Calculated properties

With r2SCAN meta-GGA, we obtain for B_i in amorphous Ti35Al15N50 (starting positions at the largest voids, after relaxation, mean over sites) (remark: a learned potential made the glass) a QTAIM charge of B at the saddle point of the hop with the smallest migration barrier of 0.54 e, a Bader volume of B at the saddle point of the lowest-barrier hop of 8.4 Å³, a μ(B) at the saddle point, lowest-barrier hop of 0 Bohr magnetons and a distance from B to its nearest atom at the easiest hop's saddle of 1.52 Å. Calculations on an As dopant on a N site complexed with a B dopant on a Ga site (As_N–B_Ga) in wurtzite gallium(III) nitride (#186) (charge +2, atom: B with 3 N at 1.53 to 1.55 Å and 1 As at 2.16 Å, part of the defect) with r2SCAN meta-GGA yield a net Bader charge on B in the ground state of 2.08 e. With r2SCAN on r2SCAN+rVV10 geometries, we obtain for a B atom (bonded to 3 Cl, and to O of the surface) of intact adsorbed BCl3 on AlN(10-10), with one OH on each top Al and one H on each top N (coverage 1.08 per nm²) (remark: the surface is metastable, as it has a lower form; a bond of the surface opens) a net Bader charge of the boron atom in the ground state of 2.14 e, a Q_Bader of B (final state, incl. core-hole charge) of 1.11 e and a change in adsorbate Bader electron population from the ground state to the core-hole state (overestimates electron transfer) of 0.41. With r2SCAN meta-GGA, we obtain for (10-10) cleavage through a layer of substitutional B on N sites in tantalum mononitride (TaN) (#187) (WC type, 2.95 B nm⁻² or 1 per 4 2D primitive cells, neutral, cut at 1.70 Å plane spacing, N/Ta terminations, B on the relaxed Ta-terminated side) (remark: r2SCAN probably overstates the clean faces' magnetism) a Bader charge on B of -1.32 e, a minimum B-Ta distance of 2.176 Å and a signed perpendicular distance Δz of B above the outermost atom of the host of 0.26 Å.